First-principles data

hexagonal BaGe3 (space group P63/mmc, No. 194), r2SCAN-relaxed structure; r2SCAN+SOC + Boltzmann transport with a constant mean free path (remark: not checked against measurements); transverse ordinary magnetoresistance Δρ/ρ_0 (three-axis mean, B × mean free path = 100 T·nm) 1.2 %; transverse ordinary magnetoresistance Δρ/ρ_0 (three-axis mean, B × mean free path = 1000 T·nm) 28 %; longitudinal orbital MR (three-axis average, field × mean free path = 100 T nm) 0.57 %; longitudinal orbital MR (three-axis average, field × mean free path = 1000 T nm) 12 %
gas-phase reaction SiCl(CH3)3 + Si(NH2)4 → Si(CH3)3(NHSi(NH2)3) + HCl, second reactant: a molecular model of an amino group; surface modeled: silicon nitride; ωB97X-D3(BJ); molar entropy of the transition structure for elementary step 2 of 2 on the singlet PES relative to the separated reactants (298 K, 1 bar) -166.1 J/(mol K); ΔZPVE (TS minus isolated reactants, singlet PES, step 2 of 2) -6.6 kJ mol⁻¹
bixbyite indium oxide (space group Ia-3, No. 206), N–vacancy defect pair (N(O)–v(In)), most stable geometry for each charge state; HSE06 (remark: not checked against measurements); P_min (q = +2, E_F at VBM), lowest principal value of the elastic dipole tensor P_ij (P > 0 for expansion) 2.6 eV; intermediate principal component of the defect elastic dipole in charge state +2, Fermi energy at the valence-band maximum, positive for a defect that expands the host 5.3 eV; P_1 in the +2 charge state for E_F = E_v (elastic dipole principal values ordered P_1 ≥ P_2 ≥ P_3, positive for dilatation of the crystal) 6.5 eV
TiBr4 + SiH(CH3)3 → TiHBr3 + SiBr(CH3)3 (gas-phase ligand exchange); ωB97X-D3(BJ); distance between the newly bonded Ti and H atoms in the first product 1.65 angstrom; Mayer bond order of the new Ti-H bond in the first product 0.97; q_Hirshfeld(Ti) in product 1 0.34 e; Si-Br bond length in the second product (bond formed by the reaction) 2.24 angstrom; Mayer bond order of the new Si-Br bond in the second product 1.06; Hirshfeld atomic charge of Si in the second reaction product 0.37 e
ionizing electron–W(CO)2(NO) collision in the gas phase that yields the W(CO)2 cation, a neutral NO fragment and 2 free electrons; ωB97M-V//ωB97X-D3(BJ) (remark: not checked against measurements; unsure, as CCSD(T) disagrees; a ground state's spin is unsure); thermochemical onset at 0 K 10.05 eV
rhombohedral barium titanate, Cu substitutional on Ba, using elemental reference phases for the atomic chemical potentials; rev-vdW-DF2 with HSE06 band edges (remark: not checked against measurements); E_form (E_F at midgap) 7.09 eV; most stable charge state with the Fermi level at midgap 0.00 e
near-interface O vacancy with added NH, for a-Al2O3 on a-InGaZnO4, a-InGaZnO4 side of interface 1, d = 6.4 Å; HSE06 (remark: one site in one model); total spin magnetic moment (q = 0) 0.00 μB
TaRuSi (space group Ima2), r2SCAN structure, axes c < a < b; HSE06; areal ballistic conductance for transport normal to the (001) plane 0.163 ×10¹⁵ S/m²; areal ballistic conductance for transport normal to the (100) plane 0.420 ×10¹⁵ S/m²; areal ballistic conductance for transport normal to the (010) plane 0.149 ×10¹⁵ S/m²; areal ballistic conductance for transport normal to the (110) plane 0.365 ×10¹⁵ S/m²; areal ballistic conductance for transport normal to the (101) plane 0.305 ×10¹⁵ S/m²; areal ballistic conductance for transport normal to the (011) plane 0.168 ×10¹⁵ S/m²